Simulation summary

cubic Al₂Th(210) surface (space group Fd-3m) by r²SCAN → surface energy 1.38 J/m2